{"compound": "trigonal manganese beryllium phosphide MnBe2P2", "space_group": "P-3m1", "system": "anion: P", "method": "r²SCAN", "hydrolysis energy (forming PH3) [eV per H₂O]": -2.77}
{"compound": "Mg13ZnGe14Sb27P", "space_group": "P1", "system": "anion: P", "method": "HSEsol", "hydrolysis energy (forming PH3) [eV per H₂O]": -1.69}